r²SCAN-D4//ωB97X-D3(BJ) predicts that fragmentation of a free ReCl molecule into atomic rhenium and the Cl⁻ anion upon electron capture (remark: not checked against measurements; includes a large, rough spin-orbit shift; a ground state's spin is unsure) has an E_th (thermochemical, 0 K) of 0.07 eV.

B2GP-PLYP-D3(BJ)//ωB97X-D3(BJ) predicts that the gas-phase ion-pair formation e⁻ + InHEt → InH⁻ + C2H5⁺ + e⁻ (remark: not checked against measurements) has an E_th (thermochemical, 0 K) of 8.72 eV.

B2GP-PLYP-D3(BJ)//ωB97X-D3(BJ) gives the gas-phase dissociative electron attachment e⁻ + BMe(NEtMe) → BMe + NEtMe⁻ (remark: not checked against measurements) an E_th (thermochemical, 0 K) of 3.62 eV.

PBE0-D3(BJ)//ωB97X-D3(BJ) gives the gas-phase dissociative electron attachment e⁻ + Mg(EtCp) → Mg + EtCp⁻ (remark: not checked against measurements) an E_th (thermochemical, 0 K) of 0.27 eV.

B2GP-PLYP-D3(BJ)//ωB97X-D3(BJ) predicts that NiO⁻ formation by electron attachment to gas-phase Ni(O)H with loss of a neutral hydrogen atom (remark: not checked against measurements; a ground state's spin is unsure) has an E_th (thermochemical, 0 K) of 0.42 eV.

PBE0-D3(BJ)//ωB97X-D3(BJ) gives the gas-phase electron-impact dissociative ionization e + ZrF4(C2H4) → ZrF4⁺ + C2H4 + 2e (remark: not checked against measurements) an E_th (thermochemical, 0 K) of 13.95 eV.

B2GP-PLYP-D3(BJ)//ωB97X-D3(BJ) gives the gas-phase dissociative ionization e⁻ + CF3C≡CF → CF3CC + F⁺ + 2 e⁻ (parent molecule: tetrafluoropropyne) (remark: this method's mean absolute error is over its lab check's limit) an E_th (thermochemical, 0 K) of 23.07 eV.

PBE0-D3(BJ)//ωB97X-D3(BJ) gives the gas-phase dissociative ionization e⁻ + Nb(NEt2)3 → Nb(NEt2)2 + NEt2⁺ (rearranged) + 2 e⁻ (remark: not checked against measurements) an E_th (thermochemical, 0 K) of 8.28 eV.

PBE0-D3(BJ)//ωB97X-D3(BJ) predicts that the gas-phase dissociative electron attachment e⁻ + WOBr2 → WOBr⁻ + Br (remark: not checked against measurements; a ground state's spin is unsure) has an E_th (thermochemical, 0 K) of 2.37 eV.

ωB97M-V//ωB97X-D3(BJ) gives the gas-phase ion-pair formation e⁻ + GeOI → GeO⁺ + I⁻ + e⁻ (remark: not checked against measurements) an E_th (thermochemical, 0 K) of 7.98 eV.

ωB97M-V//ωB97X-D3(BJ) predicts that the gas-phase dissociative electron attachment e⁻ + Ta(NEt)I3 → Ta(NEt)I2 + I⁻ (remark: not checked against measurements) has an E_th (thermochemical, 0 K) of 0.40 eV.

PBE0-D3(BJ)//ωB97X-D3(BJ) predicts that electron-impact ion-pair formation from gas-phase TeH(SiH3) giving Te(SiH3)⁺ and H⁻ (remark: not checked against measurements) has an E_th (thermochemical, 0 K) of 10.59 eV.

ωB97M-V//ωB97X-D3(BJ) predicts that the reaction Mn(O2CH)2(g) + e⁻ → Mn(O2CH)(g) + O2CH⁻(g) (remark: not checked against measurements) has an E_th (thermochemical, 0 K) of 1.54 eV.

PBE0-D3(BJ)//ωB97X-D3(BJ) gives the gas-phase dissociative ionization e⁻ + MoCpBr2 → MoCpBr⁺ + Br + 2 e⁻ (remark: not checked against measurements) an E_th (thermochemical, 0 K) of 9.85 eV.

CCSD(T)//ωB97X-D3(BJ) predicts that the gas-phase ion-pair formation e⁻ + InEt2Cl → InEtCl⁻ + C2H5⁺ + e⁻ (remark: not checked against measurements) has an E_th (thermochemical, 0 K) of 8.43 eV.

ωB97M-V//ωB97X-D3(BJ) predicts that the gas-phase reaction e + SnH2F → SnH2 + F⁺ + 2e (remark: not checked against measurements) has an E_th (thermochemical, 0 K) of 21.30 eV.

B2GP-PLYP-D3(BJ)//ωB97X-D3(BJ) gives the gas-phase ion-pair formation e⁻ + GeMe3(OSiMe3) → GeMe3⁺ + OSiMe3⁻ + e⁻ (remark: not checked against measurements) an E_th (thermochemical, 0 K) of 8.20 eV.

PBE0-D3(BJ)//ωB97X-D3(BJ) predicts that the gas-phase dissociative electron attachment e⁻ + MeOCH2CH2OMe → CH3OCH2CH2O⁻ + CH3 (parent molecule: 1,2-dimethoxyethane) (remark: not checked against measurements) has an E_th (thermochemical, 0 K) of 1.60 eV.

PBE0-D3(BJ)//ωB97X-D3(BJ) predicts that the gas-phase ion-pair formation e⁻ + AlMe3(NMe3) → AlMe3⁻ + NMe3⁺ + e⁻ (remark: not checked against measurements) has an E_th (thermochemical, 0 K) of 8.70 eV.

r²SCAN-D4//ωB97X-D3(BJ) gives the gas-phase dissociative ionization e⁻ + HfEtCl3 → HfEtCl2⁺ (rearranged) + Cl + 2 e⁻ (remark: not checked against measurements) an E_th (thermochemical, 0 K) of 12.16 eV.

PBE0-D3(BJ)//ωB97X-D3(BJ) gives the gas-phase dissociative electron attachment e⁻ + NC4H8 → C4H7N (SMILES C1=NCCC1) + H⁻ (parent molecule: the neutral radical of the pyrrolidino ligand) (remark: not checked against measurements) an E_th (thermochemical, 0 K) of 0.79 eV.

ωB97M-V//ωB97X-D3(BJ) predicts that the gas-phase dissociative electron attachment e⁻ + SiMe2(NMe2)2 → SiMe2(NMe2) + NMe2⁻ (remark: not checked against measurements) has an E_th (thermochemical, 0 K) of 3.70 eV.

ωB97M-V//ωB97X-D3(BJ) gives the gas-phase dissociative electron attachment e⁻ + WO2(NMe2) → WO2 + NMe2⁻ (remark: not checked against measurements; spin-contaminated) an E_th (thermochemical, 0 K) of 3.84 eV.

ωB97M-V//ωB97X-D3(BJ) predicts that the gas-phase ion-pair formation e⁻ + SH(NMe2) → SH⁻ + NMe2⁺ + e⁻ (remark: not checked against measurements; a ground state's spin is unsure; the ion is taken intact, though it has a lower isomer) has an E_th (thermochemical, 0 K) of 9.09 eV.

r²SCAN-D4//ωB97X-D3(BJ) gives the gas-phase reaction e + IrOF → IrO + F⁺ + 2e (remark: not checked against measurements; a ground state's spin is unsure) an E_th (thermochemical, 0 K) of 22.95 eV.

B2GP-PLYP-D3(BJ)//ωB97X-D3(BJ) predicts that the gas-phase dissociative electron attachment e⁻ + PMe2(NCO) → PMe2 + NCO⁻ (remark: not checked against measurements) has an E_th (thermochemical, 0 K) of 0.36 eV.

CCSD(T)//ωB97X-D3(BJ) predicts that the gas-phase reaction e + NCl3 → NCl2 + Cl⁺ + 2e (remark: not checked against measurements) has an E_th (thermochemical, 0 K) of 14.35 eV.

B2GP-PLYP-D3(BJ)//ωB97X-D3(BJ) predicts that the gas-phase ion-pair formation e⁻ + SiF3(acac) → SiF3⁻ + acac⁺ (rearranged) + e⁻ (acac: acetylacetonato) (remark: not checked against measurements) has an E_th (thermochemical, 0 K) of 10.80 eV.

CCSD(T)//ωB97X-D3(BJ) gives e + La(OH) → La+ + OH- + e (ion-pair production, gas phase) (remark: not checked against measurements; an atom's spin-orbit lowering may be too small) an E_th (thermochemical, 0 K) of 9.33 eV.

r²SCAN-D4//ωB97X-D3(BJ) predicts that the gas-phase ion-pair formation e⁻ + SiMe2(vinyl) → SiMe(vinyl)⁺ + CH3⁻ + e⁻ (remark: not checked against measurements) has an E_th (thermochemical, 0 K) of 10.33 eV.

PBE0-D3(BJ)//ωB97X-D3(BJ) predicts that the gas-phase dissociative electron attachment e⁻ + GaMe2(O2CH) → GaMe(O2CH) + CH3⁻ (remark: not checked against measurements) has an E_th (thermochemical, 0 K) of 3.31 eV.

r²SCAN-D4//ωB97X-D3(BJ) predicts that WOCl3(C2H4)⁻ formation by electron attachment to gas-phase WOCl4(C2H4) with loss of a neutral chlorine atom (remark: not checked against measurements) has an E_th (thermochemical, 0 K) of -0.40 eV.